SevenNet-l3i5 (machine-learned potential) gives SrZrSe2 (space group P63/mmc, hexagonal) a bulk modulus of 63 GPa. rVV10 predicts that ZrTiSe2S4 (space group Pm, monoclinic) has a bulk modulus of 42 GPa. PET-OMat-S (machine-learned potential) predicts that Sr2Ca2Sb2S (space group I4/mmm, tetragonal) has a bulk modulus of 37 GPa. DFT (r2SCAN) gives Sc4AlN5 (space group I4/m, tetragonal) a bulk modulus of 219 GPa. DFT (r2SCAN) predicts that YInOSe2 (space group P4/nmm, tetragonal) has a bulk modulus of 77 GPa. DFT (PBEsol) predicts that LuScB2O6 (space group R-3, rhombohedral) has a bulk modulus of 164 GPa. MACE-MPA-0 (machine-learned potential) gives Sc2AuAg (space group P4/mmm, tetragonal) a bulk modulus of 78 GPa. PET-OMat-S (machine-learned potential) gives BeCN2 (space group I-4m2, tetragonal) a bulk modulus of 118 GPa. DFT (PBEsol) predicts that In5P3As2 (space group I-4m2, tetragonal) has a bulk modulus of 62 GPa. DFT (PBEsol) gives Hf2W3Mn (space group R-3m) a bulk modulus of 231 GPa. PET-OMat-S (machine-learned potential) gives MgCdSnS3 (space group P3m1, trigonal) a bulk modulus of 64 GPa. PET-OMat-S (machine-learned potential) predicts that TiCu4Al3 (space group P4/mmm, tetragonal) has a bulk modulus of 125 GPa. PET-OMAD-S (machine-learned potential) predicts that PdCuAl2 (space group Fm-3m, cubic) has a bulk modulus of 137 GPa. PET-OMAD-S (machine-learned potential) gives Zr4GaSiC2 (space group P-6m2, hexagonal) a bulk modulus of 133 GPa. DFT (PBEsol) predicts that AgCuZnSiSe4 (space group I-4, tetragonal) has a bulk modulus of 67 GPa. HSE06+D3(BJ) gives ScGeTe3 (space group P-31m, trigonal) a bulk modulus of 34 GPa.